Calculations on the (11-20) surface of NaGeP [P63mc] (10.9 Å film) with HSE06 yield an average nearest-neighbour interatomic distance of 2.534 angstrom, a slab thickness between the outermost nuclei of 9.287 angstrom and a minimum atomic pair distance r_min of 2.275 angstrom.
With HISS+SOC, we obtain for a nanosheet of CdSbI [No. 11] (layer count 2) a computed band gap of 1.02 eV.
Calculations on Niᵢ⁰ in Hf₂Ni₂Si₃ [No. 11] (28-atom supercell) with HSE06 yield a density of states within about 0.4 eV of the Fermi energy of 0.275 states/eV per atom.
Calculations on Al_{Ir} in Ba₂IrO₄ [No. 139] (1 out of 5) with LDA (remark: doubtful: it includes the strain energy of another functional's geometry) yield a substitution energy E_sub of -6.43 eV.
With r2SCAN, we obtain for the (1 0 1) LaIrSbO surface [No. 129] (7.6 Å thick film) a density of states within about 0.2 eV of the Fermi energy of 0.200 states/eV per atom.
With PBEsol, we obtain for Vac_{Hf}⁰ (next to 5 S and 1 Se) in a sheet of Hf₃S₃Se₂Te (27-atom cell, μi = μi(pure element)) an energy of formation of 6.13 eV.
Calculations on Pt_{V} in body-centered cubic V (dopant: Pt, 12.5%) with r2SCAN yield a density of states within about 0.4 eV of the Fermi energy of 1.094 states/eV per atom.
With HSE06, we obtain for the (1 1 0) MgY₂Sc surface [No. 99] (9.9 Å thick film) a computed band gap of 0.00 eV.
With PBEsol, we obtain for EuC2 [I4/mmm] an a-axis lattice constant of 3.808 angstrom, a length of lattice vector c of 6.411 angstrom, a ρ of 6.286 g/cm³, an average nearest-neighbour interatomic distance of 1.708 angstrom and a minimum atomic pair distance r_min of 1.278 angstrom.
With optPBE-vdW, we obtain for the (0 0 1) Ti₂AlO₅ surface [No. 63] (14.5 Å thick film) (remark: doubtful: it includes the strain energy of another functional's geometry) a specific surface energy of 1.56 J/m^2.
With PBEsol, we obtain for the (1 0 0) Hf₂CrSi₂ surface [No. 127] (9.6 Å thick film) a specific surface energy of 2.65 J/m^2.
With PBEsol, we obtain for Sr₂ZnAl₃ [No. 8] (remark: without LO-TO splitting) a maximum zone-center phonon frequency (no LO-TO splitting) of 298 cm^-1.
With v2-sregTM, we obtain for the (100) surface of Ti2Ga5 [P4/mbm] (4.5 Å film) a WF of 3.91 eV.
With HSE06, we obtain for the (0 1 0) TlHfS₂F surface [No. 11] (3.6 Å thick film) a computed lowest direct bandgap of 3.014 eV.
With r2SCAN, we obtain for Vac_{Rh}⁰ in Rh₃Bi₂S₂ [No. 166] (28-atom supercell) an avg. 1NN radial relaxation around the defect (+ outward, − inward) of -0.220 angstrom and a largest displacement of a host atom of 0.304 angstrom.
With HSE06, we obtain for Ti₄CuGa₅ [No. 83] a density of states within about 0.2 eV of the Fermi energy of 0.443 states/eV per atom.